First-principles data

When SrCaS2 (R-3m) is calculated with SOGGA11-X, the calculated minimum vertical band gap is 6.034 eV.
We ran HSE on ZnK4Sb2 (R-3m) ((10-10)-plane biaxial strain: +2%) and found that its calculated band gap is 1.4 eV.